According to B3LYP-D4/C-PCM with no outer waters, aqueous [Ti(C5HF6O2)(OH)3(H2O)] (distorted octahedral, singlet, ligand bound by 2 carbonyl O; ligand, in any protonation state: hexafluoroacetylacetonate) has a shortest bond length from Ti to the ligand's carbonyl O of 2.098 Å, a longest bond length from Ti to the ligand's carbonyl O of 2.138 Å, a shortest bond distance r(Ti–OH) of 1.827 Å, a max. titanium–hydroxide bond length r(Ti–OH) of 1.832 Å and a Ti–O_w bond distance of 2.264 Å.